Computed values

According to DFT-r2SCAN, LuAu5 (F-43m) has a DOS within ~0.2 eV of EF of 0.517 states/eV per atom, a Voigt–Reuss–Hill shear modulus of 25.25 GPa, a modulus of elasticity (Hill average) of 71.35 GPa, a stiffness matrix element C11 of 164.1 GPa, a stiffness matrix element C12 of 123.0 GPa and a stiffness matrix element C44 of 28.99 GPa. According to DFT-r2SCAN, monoclinic Y₂CoSn₃ (Cm) has a ΔHf of -0.50 eV/atom. According to DFT-HSE06, trigonal TaNbSi₃C₅ (P3m1) has a frequency of the lowest Γ-point optical mode (negative values denote imaginary frequencies) of 60.26 cm^-1. At the AM05 level, VNi5 (Cmmm) shows a DOS within ~0.2 eV of EF of 1.093 states/eV per atom. According to WC, tetragonal RbSrSb (P4/nmm) (remark: without LO-TO splitting) has a highest-frequency Γ mode without LO–TO splitting of 139 cm^-1. According to DFT-HSE06, cubic Pd₃In (Pm3̄m) (ε_[110] = +0.8%, uniaxial) has a DOS within ~0.2 eV of EF of 0.477 states/eV per atom, an average electron speed at the Fermi level of 5.358 10⁵ m/s, an E_strained − E_unstrained of 0.201 meV atom⁻¹ and a uniaxial stress (tension positive) of 0.602 GPa. According to r²SCAN0, orthorhombic Al₃P₂As (C222) has a calculated lowest direct band-gap energy E_dir of 3.014 eV. At the MACE-MPA-0 (machine-learned potential) level, orthorhombic WGa (Cmcm) (remark: without LO-TO splitting) shows a highest-frequency Γ mode without LO–TO splitting of 222 cm^-1. At the r²SCAN+SOC level, cubic AgMgRhH₆ (F4̄3m) shows a calculated lowest direct band-gap energy E_dir of 3.561 eV. At the WC level, rhombohedral Sc₂InGaN₄ (R3m) shows a calculated bandgap energy of 0.94 eV. According to AM05, tetragonal La₃Ga₂ (I4/mmm) (fixed La₃Cd₂ cell) has a calculated bandgap energy of 0.00 eV. According to DFT-r2SCAN, triclinic InBi₂AsTa₄O₁₆ (P1) (remark: doubtful) has an electron effective mass m* of 2.50 m0. At the DFT-HSE06 level, tetragonal B₂NAs (P4̄m2) (ε_[001] = +1.6%, uniaxial) shows a volume of 9.5 Å3/atom. According to MN12-SX, tetragonal Ba₂GeSiN₄ (I4̄) has a calculated lowest direct band-gap energy E_dir of 3.862 eV. At the DFT-r2SCAN level, tetragonal Lu₃Ni₂Au (P4/mmm) shows a frequency of the lowest Γ-point optical mode (negative values denote imaginary frequencies) of 63.33 cm^-1. At the SCAN+rVV10 level, rhombohedral Zr₂Ti₃Ir (R3̄m) shows a DOS within ~0.2 eV of EF of 1.067 states/eV per atom.